DFT results

adsorbed Ir monomer on Si(100)-(2×1) with one F at each end of every surface dimer, adsorbate–surface reactions permitted
functional: PBEsol
remark: the same calculation in r2SCAN+rVV10 missed its lab check; an atom lies within the surface; it reacts with the surface, and a lower structure may well be missing
single-atom adsorption strength relative to the gas-phase atom (higher = more strongly bound): 7.09 eV